Formula; System; Method; Remark; Nuclear quadrupole interaction constant C_Q(¹¹⁵In) [MHz]; Quadrupolar asymmetry parameter ηQ
low-density amorphous InGaZnO4 (4.75 g/cm³); In atom (bonded to 5 O at 2.03 to 2.32 Å), defect-free, melt-quenched sample 4; r²SCAN; "such values missed their lab check, which had only other elements; a learned potential made the glass"; 286; 0.61